DFT results

Crystal; Space group; Case; Method; Result
V2CuGa; P21/m; -; PBEsol; formation enthalpy -0.12 eV atom⁻¹
AlGa6N7; Cm, no. 8; neutral interstitial N, 28-atom cell; r2SCAN; max. displacement of host atoms 0.746 Å
MoTiGe4; Pmn21, no. 31; -; PBEsol; "optical reflectance for 589 nm light 48.33 %; refractive index n (λ = 589 nm) 4.578; absorption index k at 589 nm 2.080; refractive index n (λ = 193 nm) 1.530; absorption index k at 193 nm 3.054"
NiAuSn6; R-3; -; PBEsol; lowest Γ-point phonon frequency excluding acoustic modes (imaginary reported as negative) 34.10 1/cm